Computed values

- La4TiN5 (space group I4): r2SCAN meta-GGA width of hyperbolic range 0.00 eV, mean interband ε2 from 800 to 2500 nm 3.3